ordered Ta₀.₅Nb₀.₅P (Imm2), (010) slab, film 6.7 angstroms in thickness / GGA-PBE / mean NN distance 2.461 angstrom / vertical distance between the film's topmost and bottommost nuclei 5.287 angstrom / shortest interatomic contact 2.399 angstrom
Zr5CN4 (I4/mmm), (110) surface, 4.6 Å film / GGA-PBE / mean NN distance 2.219 angstrom / vertical distance between the film's topmost and bottommost nuclei 2.339 angstrom / shortest interatomic contact 2.196 angstrom
ordered Ge₀.₅Si₀.₅O₂ (Pmn2₁), (100) slab, film 5.6 angstroms in thickness / GGA-PBEsol / mean NN distance 1.716 angstrom / vertical distance between the film's topmost and bottommost nuclei 5.889 angstrom / shortest interatomic contact 1.672 angstrom
FeB-type SiTi (Pnma), (001) slab, film 7.5 angstroms in thickness / GGA-PBE / mean NN distance 2.461 angstrom / vertical distance between the film's topmost and bottommost nuclei 6.625 angstrom / shortest interatomic contact 2.371 angstrom
ordered Mg₀.₅Zn₀.₅Se, (112̄0) thin film, about 8 Å thick, with tellurium in place of the outermost selenium / GGA-PBEsol / mean NN distance 2.462 angstrom / thickness between the outermost atoms 7.283 angstrom / distance from a substituted site to the nearest host atom in the film 2.552 angstrom
face-centered cubic Ni, (110) slab, film 11.0 angstroms in thickness / GGA-PBEsol / mean NN distance 2.397 angstrom / vertical distance between the film's topmost and bottommost nuclei 9.623 angstrom / shortest interatomic contact 2.365 angstrom
NiSiTi (P4/nmm), (001) slab, film 18.6 angstroms in thickness / GGA-PBE / mean NN distance 2.444 angstrom / vertical distance between the film's topmost and bottommost nuclei 16.20 angstrom / shortest interatomic contact 2.359 angstrom
Zr2CSn MAX phase (P63/mmc), (11-20) surface, 5.1 Å film / GGA-PBE / mean NN distance 2.401 angstrom / vertical distance between the film's topmost and bottommost nuclei 3.216 angstrom / shortest interatomic contact 2.161 angstrom
MoSSe (Pm), two-dimensional (2D) nanosheet, number of layers: 2 / PBE+D3(BJ) / mean NN distance 2.443 angstrom / thickness between the outermost atoms 9.528 angstrom / mean spacing of neighbouring layers 6.181 angstrom
ordered Hf₀.₅Ti₀.₅O₂ (C2/m), (100) slab, film 5.0 angstroms in thickness / GGA-PBEsol / mean NN distance 1.941 angstrom / vertical distance between the film's topmost and bottommost nuclei 3.446 angstrom / shortest interatomic contact 1.882 angstrom
VW₃ (Cmmm), (010) slab, film 6.7 angstroms in thickness / r2SCAN meta-GGA / mean NN distance 2.651 angstrom / vertical distance between the film's topmost and bottommost nuclei 4.358 angstrom / shortest interatomic contact 2.639 angstrom
ordered TiSe₀.₅S₀.₅ (P6̄m2), (112̄0) slab, film 9.8 angstroms in thickness / GGA-PBEsol / mean NN distance 2.418 angstrom / vertical distance between the film's topmost and bottommost nuclei 8.763 angstrom / shortest interatomic contact 2.297 angstrom
alpha-MoSi₂, (001) slab, film 11.7 angstroms in thickness / GGA-PBEsol / mean NN distance 2.544 angstrom / vertical distance between the film's topmost and bottommost nuclei 10.21 angstrom / shortest interatomic contact 2.498 angstrom
AgAu₃In (P3m1), (112̄0) slab, film 6.9 angstroms in thickness / GGA-PBE / mean NN distance 2.784 angstrom / shortest interatomic contact 2.745 angstrom
L12 TiZn₃, (111) slab, film 8.9 angstroms in thickness / GGA-PBEsol / mean NN distance 2.615 angstrom / vertical distance between the film's topmost and bottommost nuclei 6.817 angstrom / shortest interatomic contact 2.598 angstrom
C49 TiSi2 (Cmcm), (001) surface, 5.3 Å film / GGA-PBEsol / mean NN distance 2.480 angstrom / vertical distance between the film's topmost and bottommost nuclei 3.754 angstrom / shortest interatomic contact 2.377 angstrom